{"compound": "CsCl-type InRh", "space_group": "Pm-3m", "system": "under biaxial strain of -0.5% in the (110) plane", "method": "PBEsol+DMFT", "maximum dynamically screened moment of a d shell in the paramagnetic state [Bohr magnetons]": 0.092, "largest instantaneous d-shell moment m_inst [Bohr magnetons]": 1.142, "quasi-particle mass in units of the bare band mass": 1.141}
{"compound": "C6H12N2PdS4", "space_group": "P-1", "system": "-3% biaxial strain in the (100) plane", "method": "PBEsol+DMFT", "maximum dynamically screened moment of a d shell in the paramagnetic state [Bohr magnetons]": 0.000, "largest instantaneous d-shell moment m_inst [Bohr magnetons]": 0.800}
{"compound": "NbHf3O8", "space_group": "Cmmm", "system": "+1% [001] uniaxial strain", "method": "PBEsol+DMFT", "maximum dynamically screened moment of a d shell in the paramagnetic state [Bohr magnetons]": 0.935, "largest instantaneous d-shell moment m_inst [Bohr magnetons]": 1.479}
{"compound": "1T-titanium ditelluride", "space_group": "P-3m1", "system": "+0.5% [11-20] uniaxial strain", "method": "PBEsol+DMFT", "maximum dynamically screened moment of a d shell in the paramagnetic state [Bohr magnetons]": 0.111, "largest instantaneous d-shell moment m_inst [Bohr magnetons]": 1.545, "quasi-particle mass in units of the bare band mass": 1.149}
{"compound": "Hg2Mn3MgTe6", "space_group": "C2", "method": "PBEsol+DMFT", "maximum dynamically screened moment of a d shell in the paramagnetic state [Bohr magnetons]": 4.825, "largest instantaneous d-shell moment m_inst [Bohr magnetons]": 4.843}
{"compound": "VW3N4", "space_group": "Fmm2", "method": "PBEsol+DMFT", "maximum dynamically screened moment of a d shell in the paramagnetic state [Bohr magnetons]": 0.236, "largest instantaneous d-shell moment m_inst [Bohr magnetons]": 1.749, "quasi-particle mass in units of the bare band mass": 1.135}
{"compound": "TaCo", "space_group": "P4/nmm", "method": "PBEsol+DMFT", "maximum dynamically screened moment of a d shell in the paramagnetic state [Bohr magnetons]": 0.645, "largest instantaneous d-shell moment m_inst [Bohr magnetons]": 1.533, "quasi-particle mass in units of the bare band mass": 2.074}
{"compound": "Mo2GeSe6", "space_group": "C2/m", "method": "PBEsol+DMFT", "maximum dynamically screened moment of a d shell in the paramagnetic state [Bohr magnetons]": 0.069, "largest instantaneous d-shell moment m_inst [Bohr magnetons]": 1.737, "quasi-particle mass in units of the bare band mass": 1.038}